Crystal	Symmetry	System	Method	Remark	E<sub>vac</sub> − E<sub>VBM</sub> [eV]
(110)-oriented CuCdInSe<sub>3</sub> surface	No. 122	-	r2SCAN+rVV10	-	5.2
(001)-oriented TaVO<sub>5</sub> surface	No. 85	-	r2SCAN	-	9.1
(114)-oriented Mg<sub>4</sub>Mo<sub>2</sub>O<sub>9</sub> surface	No. 15	-	r2SCAN	-	4.5
(110)-oriented PbSnTe<sub>2</sub> surface	No. 123	-	r2SCAN+rVV10	-	4.2
(001)-oriented TlLaTe<sub>4</sub> surface	No. 125	-	r2SCAN+rVV10	-	3.9
hexagonal perovskite BaNiO3	-	(10-10) surface, no spin	r2SCAN	-	3.9
(210)-oriented ordered Cd<sub>0.75</sub>Zn<sub>0.25</sub>O surface	No. 31	-	r2SCAN	-	5.7
(102)-oriented ordered Mg<sub>0.5</sub>Zn<sub>0.5</sub>S surface	No. 122	-	r2SCAN	-	6.5
(010)-oriented LaSI surface	No. 61	-	r2SCAN	-	6.5
In2SbAs	P-4m2	(114) surface	r2SCAN	-	4.9
(10-14)-oriented SrPbS<sub>2</sub> surface	No. 166	-	r2SCAN	-	4.5
(0001)-oriented ZrMo<sub>2</sub>O<sub>8</sub> surface	No. 164	-	r2SCAN+rVV10	-	9.2
(110)-oriented cubic BaCeO<sub>3</sub> surface	-	-	r2SCAN+rVV10	-	5.2
SrSmAlO4	I4mm	(110) surface	r2SCAN	4f levels left out	5.8
(010)-oriented Rb<sub>2</sub>Pb<sub>4</sub>O<sub>7</sub> surface	No. 2	-	r2SCAN	-	4.7
(10-11)-oriented CaAl2Si2-type BaMg<sub>2</sub>As<sub>2</sub> surface	-	-	r2SCAN+rVV10	-	3.8